Calculated properties

crystal & space group & system & theory & remark & result \\
\hline
ZrMoN(100) surface & #129 & 11.2 Å film & DFT-r2SCAN & - & mean nearest-neighbor separation 2.172 Å; film thickness (nucleus to nucleus) 9.490 Å; minimum atomic pair distance r_min 2.049 Å \\
Cu2HgSiSeTe3(010) surface & #8 & 12.8 Å film & DFT-r2SCAN & - & mean nearest-neighbor separation 2.484 Å; film thickness (nucleus to nucleus) 12.91 Å; minimum atomic pair distance r_min 2.337 Å \\
Mg6Pd2Cu(11-20) surface & #164 & 9.1 Å film & DFT-r2SCAN & - & mean nearest-neighbor separation 2.655 Å; film thickness (nucleus to nucleus) 7.516 Å; minimum atomic pair distance r_min 2.534 Å \\
Co2MoSi3 & R3m & (11-20) surface, 3.8 Å film & DFT-PBEsol & - & mean nearest-neighbor separation 2.236 Å; film thickness (nucleus to nucleus) 2.026 Å; minimum atomic pair distance r_min 2.198 Å \\
Zr3S(010) surface & #63 & 5.0 Å film & DFT-r2SCAN & - & mean nearest-neighbor separation 2.667 Å; film thickness (nucleus to nucleus) 3.527 Å; minimum atomic pair distance r_min 2.602 Å \\
Hf4ZrC5 & I4/m & (110) surface, 10.3 Å film & DFT-r2SCAN & - & mean nearest-neighbor separation 2.196 Å; film thickness (nucleus to nucleus) 9.220 Å; minimum atomic pair distance r_min 2.083 Å \\
Ni8Al(001) surface & #139 & 5.2 Å film & DFT-PBEsol & - & mean nearest-neighbor separation 2.420 Å; film thickness (nucleus to nucleus) 3.553 Å; minimum atomic pair distance r_min 2.407 Å \\
VIrGa & - & (10-10) film, about 12 Å thick (on the ordered crystal's own axes), with In for the outermost Ga & DFT-PBEsol & - & mean nearest-neighbor separation 2.525 Å; thickness d from the bottommost to the topmost atom 11.33 Å; shortest interatomic distance between a substituted site and the remainder of the film 2.684 Å \\
ZrTeSe4 & #10 & 2D sheet, 1 layer & HSE06+D3 & - & mean nearest-neighbor separation 2.709 Å; thickness d from the bottommost to the topmost atom 3.165 Å; lattice parameter a 3.843 Å; unit cell dimension b 6.783 Å \\
MgMnBi2S4Cl2 & C2/m & (010) surface, 5.7 Å film & DFT-HSE06 & not the ground state & mean nearest-neighbor separation 2.480 Å; film thickness (nucleus to nucleus) 3.959 Å; minimum atomic pair distance r_min 2.400 Å \\
HfPdCuSi2(100) surface & #119 & 3.8 Å film & DFT-r2SCAN & - & mean nearest-neighbor separation 2.408 Å; film thickness (nucleus to nucleus) 2.256 Å; minimum atomic pair distance r_min 2.325 Å \\
Cd4ZnTe5 & Cm & (010) surface, 4.5 Å film & DFT-HSE06 & - & mean nearest-neighbor separation 2.694 Å; film thickness (nucleus to nucleus) 2.978 Å; minimum atomic pair distance r_min 2.577 Å \\
ScZr2Bi(001) surface & #63 & 8.5 Å film & DFT-r2SCAN & - & mean nearest-neighbor separation 3.005 Å; film thickness (nucleus to nucleus) 6.865 Å; minimum atomic pair distance r_min 2.981 Å \\
PdNi2B(010) surface & #63 & 8.3 Å film & DFT-r2SCAN & - & mean nearest-neighbor separation 2.079 Å; film thickness (nucleus to nucleus) 7.053 Å; minimum atomic pair distance r_min 2.007 Å \\
AuAg2In & I-4m2 & (100) surface, 4.2 Å film & DFT-r2SCAN & - & mean nearest-neighbor separation 2.846 Å; film thickness (nucleus to nucleus) 2.448 Å; minimum atomic pair distance r_min 2.816 Å \\
Ti6AuGa5 & Immm & (001) surface, 17.7 Å film & DFT-r2SCAN & - & mean nearest-neighbor separation 2.753 Å; film thickness (nucleus to nucleus) 16.05 Å; minimum atomic pair distance r_min 2.725 Å \\